When the gas-phase abstraction Pt(MeCp)(CH3)3 + F → Pt(MeCp)(CH2)(CH3)2 + HF is calculated with ωB97X-D3(BJ), the q_Hirshfeld(Pt) in product 1 is 0.49 e, the length of the newly formed F–H bond in the second product is 0.93 angstrom, the second-product Mayer bond order for the newly created F–H bond is 0.97 and the charge on the fluorine centre in the second product by Hirshfeld partitioning is -0.22 e.
We ran harmonic transition-state theory on r2SCAN+rVV10//rev-vdW-DF2 on the SiH3N(CH3)2* → N(CH3)2* + SiH3* step on Si-terminated NbSi2(10-12) already holding 3.9 CH3O* per nm² (cell cross-section 1.53 nm^2) (remark: the same calculation in rev-vdW-DF2 missed its lab check on clean surfaces' barriers; only an estimate, as no saddle converged; may be too fast, as any rise to the separated fragments isn't counted; further bonds break past the saddle) and found that its log10 of the unblocked reaction probability per gas-surface encounter at 300 °C (no blocking by the layer) is 0.0.
We ran ωB97X-D3(BJ) on the gas-phase ligand exchange Mo(CH2CHCH2)Cp(CO)2 + Al(CH3)3 → Mo(CH2CHCH2)(CH3)(CO)2 + Al(CH3)2Cp and found that its ΔS_rxn at 298 K and 1 bar is 33.1 J/(mol K).
We ran DD-PBE0 on HSE06 geometries on a titanium-for-gallium substitution adjacent to a silicon-for-gallium substitution (Ti_Ga–Si_Ga) in monoclinic Ga2O3 (charge +1, spin 1/2, on the Ga site with 4 O at a mean 1.84 Å and the Ga site with 6 O at a mean 2.00 Å, about Cs symmetry, nucleus: Ga with 4 O at 1.83 to 1.87 Å, 3.46 Å from the atom with the most spin, mean of 2 alike) (remark: rough, as it's sensitive to the k-mesh; the isotropic part lacks core polarization) and found that its A_iso(⁶⁹Ga) is 5.02 MHz and its dipolar hyperfine coupling T(⁶⁹Ga) (A∥ = A_iso + 2T) is 0.53 MHz.
We ran HSE06 ΔSCF on r2SCAN+rVV10 geometries on a C atom (bonded to H and 2 C; C-C 1.38 to 1.48 Å) of intact adsorbed Pt(MeCp)Me3 on clean (100) surface of germanium with p(2×2) ordering of buckled dimers (coverage = 0.78/nm2) (remark: not checked against measurements; partly dissociated, with a bond stretched by over 18%; at best metastable, as a reacted form is lower; less sure, as electrons probably drifted into a level that the hole pulls down) and found that its core-level C 1s binding-energy shift (relative to C bonded to H, 2 C and Pt in gaseous Pt(MeCp)Me3, 1.41, 1.43 and 2.33 Å from its heavy neighbours) is -1.01 eV.
When one impact of a neutral 25 eV Kr atom on clean (0001) surface of ruthenium (incidence: normal, impact parameters: 0.77 Å (first-layer Ru) and 1.30 Å (Ru, 2.0 Å deep), slab temperature: 0 K, depth origin: topmost host atom, positive downward) is calculated with r2SCAN molecular dynamics (remark: one trajectory, not a mean), the kinetic energy of the projectile at t = 1.3 fs is 25.04 eV, the kinetic energy of the projectile at t = 9.8 fs is 25.03 eV, the kinetic energy of the projectile at t = 18.4 fs is 24.92 eV, the kinetic energy of the projectile at t = 27 fs is 24.04 eV, the kinetic energy of the projectile at t = 36.1 fs is 16.71 eV and the kinetic energy of the projectile at t = 40.6 fs is 9.14 eV.
When the reaction MoH2Cp2* → MoH2(Cp)* + (Cp)* on Mo/Si-terminated tetragonal MoSi2(110) is calculated with optB88-vdW//rev-vdW-DF2 (remark: the same calculation in rev-vdW-DF2 missed its lab check), the transition-state energy relative to the adsorbed reactant is 0.31 eV and the transition-state energy referenced to the vapour-phase reactant is -2.52 eV.
When gaseous Sc(NMe2)3 (name: tris(dimethylamido)scandium) is calculated with ωB97M-V//ωB97X-D3(BJ) (remark: not checked against measurements), the ionisation energy (vertical) is 7.58 eV, the IP_ad is 7.04 eV, the AEA is 0.18 eV and the vertical detachment energy of the anion is 0.41 eV.
We ran DFT (r2SCAN) on an H atom (no metal; nearest O at 2.31 and 2.46 Å) with the most spin in its sphere at an O vacancy with two H 3.8 and 4.0 Å away (charge +1; as unbonded H and H on metal; the missing O was bonded to 3 Ga; the metals nearest to the vacant site are Ga at 1.7 Å, Ga at 2.1 Å, Ga at 2.5 Å, Ga at 3.0 Å and Ga at 3.4 Å) in amorphous gallium zinc oxide with an atomic Ga:Zn ratio of 5:1 (remark: a learned potential made the glass; this form is never the stable one in HSE06) and found that its ¹H isotropic hyperfine coupling constant is 1272 MHz, its A_min(¹H) (hyperfine principal value of smallest magnitude) is 1267 MHz, its principal value of A(¹H) with the second-largest magnitude is 1273 MHz and its principal hyperfine parameter Aii of ¹H (largest in magnitude) is 1276 MHz.
When an O atom (neighbours Zn at 1.97 Å (which has 4 O), Zn at 2.07 Å (5 O), In at 2.08 Å (5 O), In at 2.29 Å (5 O); 2.93 Å from the defect) at an O vacancy (charge 0; the missing O was bonded to 1 In and 3 Zn; nearest metals Zn at 1.7 Å, Zn at 1.8 Å, In at 2.2 Å, Zn at 2.7 Å and In at 3.0 Å) in amorphous In-Zn oxide (In:Zn = 1:2) (1 eV broadening, energy scale calibrated to ZnO's measured peak) is calculated with r2SCAN with half a core hole (remark: such values missed their lab check; a learned potential made the glass; it may ionize in a larger cell; includes a lasting rearrangement of the glass), the O K-edge absorption onset at a cross section of 0.25 Mb is 530.77 eV, the center of gravity of the O K-edge absorption from 528 to 548 eV is 538.29 eV, the location of the 1st of 2 maxima in the O K-edge absorption cross-section is 532.1 eV and the energy of the 2nd of 2 peaks in the O K-edge XANES is 537.4 eV.
When Fe [Im-3m] ((123)[11-1] shear loading, all other σij = 0) is calculated with DFT (PBEsol), the separation of the neighboring iron atoms pulled apart most when sheared to 0% strain is 2.788 angstrom, the separation of the neighboring iron atoms pulled apart most when sheared to 1.4% strain is 2.802 angstrom, the separation of the neighboring iron atoms pulled apart most when sheared to 3.5% strain is 2.825 angstrom, the separation of the neighboring iron atoms pulled apart most when sheared to 7% strain is 2.866 angstrom, the separation of the neighboring iron atoms pulled apart most when sheared to 10.5% strain is 2.909 angstrom and the separation of the neighboring iron atoms pulled apart most when sheared to 14% strain is 2.960 angstrom.
We ran PBE0-D3(BJ) on r2SCAN+rVV10 geometries on the reaction La-O + NH3 → La-NH2 + H-O of one molecule with one La-O bond in non-crystalline La2Si2O7 (one representative site: d(La–O) = 2.68 Å, attacked La neighbors 7 O, leaving O neighbors 1 Si + 3 La, ∠La–O–X = 88°, 102°, 105° from this bond) (remark: the same calculation in r2SCAN+rVV10 missed its lab check on reaction energies; a learned potential made the glass; other bonds change too; the search is unsure in glasses with a metal; includes a lasting rearrangement of the glass) and found that its energy of the product minus that of the free molecule plus the empty glass is 1.33 eV.
When the reaction Fe* + F* + Hacac(g) → Fe(acac)* + HF(g) at a top Fe atom (originally bonded to 5 F) on 5-fold site on the FeF3(01-12) surface (1.33 nm^2 surface supercell) is calculated with RPBE//r2SCAN+rVV10 (remark: not checked against measurements), the ΔE_uptake of the ligand is 0.14 eV.
We ran hybrid DFT (HSE06) on S on O's site in cubic La2O3 [Ia-3] (remark: a further charge may be stable) and found that its most positive stable charge is 6 e and its minimum stable charge q_min is -1 e.
When the product complex of the gas-phase ligand exchange TaH(CH3O)4 + AlH3 → TaH2(CH3O)3 + AlH2(CH3O) (singlet) is calculated with ωB97M-V//ωB97X-D3(BJ) (remark: not checked against measurements), the relative enthalpy at 298 K (vs. separated reactants) is -166.2 kJ mol⁻¹.
When the Si-terminated HfSi(210) slab with SiCl3F adsorbed (bulk axes b < c < a) is calculated with rev-vdW-DF2, the nearest-neighbour Cl_ads–Hf_surf distance is 2.81 angstrom, the F–Si bond length in the adsorbate is 1.59 angstrom and the longest intra-adsorbate Si-Cl bond length is 2.08 angstrom.